Simulation summary

We ran rev-vdW-DF2 on a neutral vacant tungsten site (Va(W)) (site 3 of 3) in ordered W₀.₇₅Mo₀.₂₅S₂ (space group Pmm2, #25) (24-atom cell) and found that its average outward breathing displacement of the defect's nearest neighbours is 0.006 Å and its largest displacement of a host atom is 0.079 Å.

When a neutral Ga-on-P antisite (site 1 of 2) in Ga2PAs (space group R3m) (32-atom cell) is calculated with PBEsol, the average outward breathing displacement of the defect's nearest neighbours is 0.066 Å and the largest displacement of a host atom is 0.076 Å.

We ran PBEsol on a neutral vacant oxygen site (Va(O)) in anatase-type ZrO₂ (30-atom cell) and found that its average outward breathing displacement of the defect's nearest neighbours is 0.004 Å and its largest displacement of a host atom is 0.053 Å.

We ran r2SCAN on a neutral Ti vacancy in TiC (space group P63/mmc) (32-atom cell) and found that its average outward breathing displacement of the defect's nearest neighbours is 0.107 Å and its largest displacement of a host atom is 0.124 Å.

We ran PBE on a neutral vacant hafnium site (Va(Hf)) in Hf₂TaC₃ (space group I4/mmm, #139) (30-atom cell) and found that its average outward breathing displacement of the defect's nearest neighbours is 0.071 Å and its largest displacement of a host atom is 0.118 Å.

When a neutral vacant phosphorus site (Va(P)) in Ag₃PO₄ (space group P4̄3n, #218) (32-atom cell) is calculated with PBEsol, the average outward breathing displacement of the defect's nearest neighbours is 0.411 Å and the largest displacement of a host atom is 0.411 Å.

We ran PBE on a neutral Sr vacancy (4-fold site) in Sr3Hg2 (space group P4/mbm) (30-atom cell) and found that its average outward breathing displacement of the defect's nearest neighbours is 0.189 Å and its largest displacement of a host atom is 0.219 Å.

When a neutral vacant tantalum site (Va(Ta)) in TaNb₂C₃ (space group P2/m, #10) (24-atom cell) is calculated with r2SCAN, the average outward breathing displacement of the defect's nearest neighbours is 0.060 Å and the largest displacement of a host atom is 0.099 Å.

When a neutral vacant gallium site (Va(Ga)) (site 3 of 4) in ordered GaTe₀.₅Se₀.₅ (space group P3m1, #156) (32-atom cell) is calculated with PBE+D3(BJ), the average outward breathing displacement of the defect's nearest neighbours is -0.610 Å and the largest displacement of a host atom is 1.736 Å.

When a neutral vacant tellurium site (Va(Te)) (site 3 of 4) in Zn₃SeTe₂ (space group P3m1, #156) (36-atom cell) is calculated with r2SCAN, the average outward breathing displacement of the defect's nearest neighbours is -0.417 Å and the largest displacement of a host atom is 0.827 Å.

When a neutral vacant antimony site (Va(Sb)) in InSb (32-atom cell) is calculated with PBE, the average outward breathing displacement of the defect's nearest neighbours is -0.095 Å and the largest displacement of a host atom is 0.717 Å.

When a neutral Se vacancy (site 2 of 2) in Cd4SSe2Te (space group P3m1) (32-atom cell) is calculated with PBE, the average outward breathing displacement of the defect's nearest neighbours is -0.208 Å and the largest displacement of a host atom is 0.905 Å.

We ran PBEsol on a neutral arsenic-on-bismuth antisite (As(Bi)) in InGaAsBi (space group R3m, #160) (28-atom cell) and found that its average outward breathing displacement of the defect's nearest neighbours is -0.198 Å and its largest displacement of a host atom is 0.204 Å.

When a neutral vacant gallium site (Va(Ga)) in Ga₂InP₂As (space group Cm, #8) (30-atom cell) is calculated with PBEsol, the average outward breathing displacement of the defect's nearest neighbours is -0.255 Å and the largest displacement of a host atom is 0.483 Å.

We ran r2SCAN on a neutral vacant cobalt site (Va(Co)) in CoNi₂Si₆ (space group C2/m, #12) (36-atom cell) and found that its average outward breathing displacement of the defect's nearest neighbours is -0.076 Å and its largest displacement of a host atom is 0.081 Å.

When a neutral S vacancy in beta-GaS (space group P63/mmc) (under +1% of biaxial strain in the (0001) plane, 32-atom cell) is calculated with PBE+D3(BJ), the average outward breathing displacement of the defect's nearest neighbours is -0.182 Å and the largest displacement of a host atom is 0.184 Å.

When a neutral vacant nitrogen site (Va(N)) in HfTaN₂ (space group P6̄m2, #187) (36-atom cell) is calculated with PBE, the average outward breathing displacement of the defect's nearest neighbours is 0.000 Å and the largest displacement of a host atom is 0.073 Å.

We ran r²SCAN+D3(BJ) on a neutral In-on-S antisite in In4Se3S (space group P3m1) (32-atom cell) and found that its average outward breathing displacement of the defect's nearest neighbours is 0.004 Å and its largest displacement of a host atom is 0.111 Å.

When a neutral Ga vacancy (site 3 of 3) in Ga7Te10 (space group R32) (34-atom cell) is calculated with r2SCAN, the average outward breathing displacement of the defect's nearest neighbours is -0.117 Å and the largest displacement of a host atom is 1.260 Å.

When a neutral vacant silver site (Va(Ag)) in Ta₂AgAl₅ (space group P4/mmm, #123) (32-atom cell) is calculated with r2SCAN, the average outward breathing displacement of the defect's nearest neighbours is -0.055 Å and the largest displacement of a host atom is 0.133 Å.

When a neutral vacant silicon site (Va(Si)) (next to 3 Ge and 1 Si) in ordered Ge₀.₂₅Si₀.₇₅ (space group P3m1, #156) (under -1.5% of biaxial strain in the (0001) plane, 36-atom cell) is calculated with PBE, the average outward breathing displacement of the defect's nearest neighbours is -0.246 Å and the largest displacement of a host atom is 0.296 Å.

When a neutral vacant antimony site (Va(Sb)) in marcasite-type RuSb₂ (space group Pnnm, #58) (under -2.4% of biaxial strain in the (001) plane, 24-atom cell) is calculated with PBE, the average outward breathing displacement of the defect's nearest neighbours is 0.138 Å and the largest displacement of a host atom is 0.213 Å.

We ran PBEsol on the neutral vacancy (Va(Si)) (site 1 of 3) in open-framework Si (Si24) (space group Cmcm, #63) (60-atom cell) and found that its average outward breathing displacement of the defect's nearest neighbours is -0.251 Å and its largest displacement of a host atom is 0.438 Å.

When a neutral vacant bismuth site (Va(Bi)) in demicheleite-(Cl) (BiSCl) (24-atom cell) is calculated with r²SCAN+D3(BJ), the average outward breathing displacement of the defect's nearest neighbours is -0.513 Å and the largest displacement of a host atom is 2.299 Å.

When a neutral molybdenum-on-zirconium antisite (Mo(Zr)) in ZrMoN₂ (space group P6̄m2, #187) (32-atom cell) is calculated with PBEsol, the average outward breathing displacement of the defect's nearest neighbours is -0.085 Å and the largest displacement of a host atom is 0.245 Å.

When a neutral Sc vacancy (site 3 of 3) in Sc3InAlN5 (space group R3m) (30-atom cell) is calculated with PBE, the average outward breathing displacement of the defect's nearest neighbours is 0.151 Å and the largest displacement of a host atom is 0.169 Å.

We ran PBEsol on a neutral vacant oxygen site (Va(O)) (next to 3 Ga and 1 Mg) in MgCdGa₄O₈ (space group F4̄3m, #216) (28-atom cell) and found that its average outward breathing displacement of the defect's nearest neighbours is -0.017 Å and its largest displacement of a host atom is 0.040 Å.

When a neutral vacant oxygen site (Va(O)) (next to 3 Sn) in HfSnO₄ (space group Pmn2₁, #31) (24-atom cell) is calculated with PBE, the average outward breathing displacement of the defect's nearest neighbours is -0.031 Å and the largest displacement of a host atom is 0.210 Å.

When a neutral vacant tin site (Va(Sn)) (site 2 of 2) in SnSi₂C₃ (space group P3m1, #156) (36-atom cell) is calculated with PBE, the average outward breathing displacement of the defect's nearest neighbours is -0.056 Å and the largest displacement of a host atom is 0.178 Å.

When a neutral selenium-on-molybdenum antisite (Se(Mo)) (site 2 of 4) in ordered MoS₁.₇₅Se₀.₂₅ (space group P3m1, #156) (48-atom cell) is calculated with PBE+D3(BJ), the average outward breathing displacement of the defect's nearest neighbours is 0.073 Å and the largest displacement of a host atom is 0.120 Å.

When a neutral vacant carbon site (Va(C)) (site 1 of 3) in 6H-SiC (space group P6₃mc, #186) (48-atom cell) is calculated with PBEsol, the average outward breathing displacement of the defect's nearest neighbours is 0.036 Å and the largest displacement of a host atom is 0.060 Å.

When a neutral germanium-on-tellurium antisite (Ge(Te)) (next to 6 Ge) in ScGe₂SbTe₅ (space group P3m1, #156) (36-atom cell) is calculated with rev-vdW-DF2, the average outward breathing displacement of the defect's nearest neighbours is -0.242 Å and the largest displacement of a host atom is 0.277 Å.